Simulation summary

## clean Co(0001), W atom (in Cl4W; bonded to 4 Cl, and to 5 Co of the surface) of reacted WCl6 (split into Cl4W (on Co) and 2 × Cl (on Co)), 1.19 nm⁻² coverage
r2SCAN ΔSCF on r2SCAN+rVV10 geometries results
remark: its lab check passed, but had no case like this; its calibration, in a metal, may not carry over; other products may be lower; about the mean of a spin-split line; less sure for a transition metal in a compound
W 4f7/2 core-level binding energy relative to EF (calibrated against one experimental peak): 31.83 eV

## interstitial Ga near the a-Al2O3/a-InGaZn4O7 interface, located 1.0 Å inside the amorphous InGaZn4O7 layer from interface 1, coordinated by 5 O at charge +3 and by 3 O + 1 Zn at charge +1
TASK results
remark: one site in one model; shallow levels aren't counted; includes a wider rearrangement of the stack; the defect moves or rebonds away from this site
q(EF = E_VBM), a-InGaZn4O7: 3 e
equilibrium charge state at EF = EC in a-InGaZn4O7: 1 e

## Te-doped GaAlAs2 (P-4m2, 1.56% of As sites substituted, 3.4×10²⁰ cm⁻³), ordered alloy, periodically repeated neutral dopants, lattice constants fixed at the undoped r2SCAN values, no SOC
r²SCAN results
remark: the same calculation in HSE06 missed its lab check
m_opt,∥c (undoped host, RBA, matched electron concentration): 0.337 m_e
conductivity effective mass perpendicular to c (pristine host, rigid-band model, same electron density): 0.254 m_e

## AlN(0001) with 3/4 ML of F (1 ML = one per top-layer Al atom), surface Al atom (bonded to F and 3 N; 1.7 Å below the adsorbate-free surface's top heavy atom; one of 2 alike) beside intact adsorbed SiCl4, 1.00 nm⁻² coverage
HSE06 ΔSCF on r2SCAN+rVV10 geometries results
remark: its lab check passed, but had no case like this; the slab has an unscreened polarization field; the slab's own field lowers the top's lines by roughly 0.55 eV against the substrate's; at best metastable, as a reacted form is lower; a bond of the surface opens
Al 2p3/2 binding energy shift relative to the substrate peak: -0.48 eV